DFT results

Compound  Space group  System  experimental value  Method  Remark  Result
Co2 Pt1 Y5  Fmmm, no. 69  Zn_Co center, substituted fraction x = 1/8  -  optPBE-vdW  -  electronic density of states near the Fermi level (within about 0.4 eV) 1.016 states/eV per atom
Ge1 Hf1 O4  I4_1/a, no. 88  La_Hf center, substituted fraction x = 1/4  -  r²SCAN+D3(BJ)-ATM  -  total magnetization of the cell 1 μ_B; highest spin moment of any atom 0.229 μ_B
Sc2SbTe  R-3m  (11-20) surface, 6.2 Å film  -  HSE06  doubtful: it includes the strain energy of another functional's geometry  E_surf 0.93 J/m^2
Pt2 S1 Se5 Sn1  P3m1, no. 156  neutral V_Pt center (next to 3 S and 3 Se), 36-atom simulation cell, with respect to the elemental phases  -  MACE-MPA-0+D3(BJ) (machine-learned potential)  -  energy of formation 3.15 eV
YMnFeSi2  I-4m2  (100) surface, 3.8 Å film  -  mBEEF  doubtful: it includes the strain energy of another functional's geometry  E_surf 1.81 J/m^2
ordered Mn8Si0.5Ge0.5  C2/m, no. 12  -  -  SevenNet-l3i5 (machine-learned potential)  -  GH 65.18 GPa; VRH Young's modulus 175.0 GPa; frequency of the highest optical mode at Γ in the computed cell 340.5 1/cm; mixing enthalpy with respect to I4/mmm Mn8Si and I4/mmm Mn8Ge 0.932 meV per atom; ν_VRH 0.343; longitudinal acoustic velocity (polycrystalline average) 5.768 km/s
Ag3 Ca5  Fmmm, no. 69  neutral Ca_Ag center (9-fold site), calculated in a cell of 32 atoms  -  PBEsol  -  electronic density of states near the Fermi level (within about 0.4 eV) 0.764 states/eV per atom
MnGaGe  I4/mmm  -  MnGaGe (Cu2Sb type, P4/nmm): ordered moment 1.66 μB (for Mn, M(I) site)  HSE06  -  electronic density of states near the Fermi level (within about 0.2 eV) 0.358 states/eV per atom; spin polarisation near the Fermi level -23.40 %; highest spin moment of any atom 3.383 μ_B
Cr2 O4 Ti1  C2/c, no. 15  -  -  r2SCAN  -  highest spin moment of any atom 3.094 μ_B
alpha-Sr2VO4  -  Y_Sr center, substituted fraction x = 1/10  -  r2SCAN  -  cell parameter a 3.789 Å; cell length c 12.66 Å; ⟨dNN⟩ (dopant site, 9-fold coordination) 2.522 Å; change in cell volume per atom -0.643 %
Co2 Cu3 Ti3  P-62m, no. 189  (10-10)-oriented surface, 5.6 Å thin film  -  r²SCAN+rVV10  -  electronic density of states near the Fermi level (within about 0.2 eV) 1.058 states/eV per atom
Au2 In1 Mg7  I4/mmm, no. 139  neutral V_Mg center (2-fold site), calculated in a cell of 50 atoms  -  PBEsol  doubtful: a label or description may not fit the structure that was computed  electronic density of states near the Fermi level (within about 0.4 eV) 0.380 states/eV per atom
Ti2C  I41/amd  Ga substituting for Ti, 1 in 16  -  rMS-RPBEl  doubtful: it includes the strain energy of another functional's geometry  substitution energy 2.07 eV
Bi1 In2 Ir1 O8  Cmmm, no. 65  (0 1 0)-oriented surface, 10.4 Å thin film  -  r²SCAN+rVV10  not the ground state; doubtful: it includes the strain energy of another functional's geometry  E_surf 0.83 J/m^2
ScInGaCrO6  R3  -  -  HSE06  -  theoretical band gap 3.95 eV
Mg1 O3 V1  Cmcm, no. 63  -  -  PET-OMat-S+D3(BJ) (machine-learned potential)  -  K0 113 GPa